Computed values

crystal & space group & theory & distance between nearest arsenic atoms [Å] & shortest Au–As distance [Å] & shortest La–As distance [Å] \\
\hline
LaAuAs2 & Pnma & r2SCAN & 2.59 & 2.70 & 3.07 \\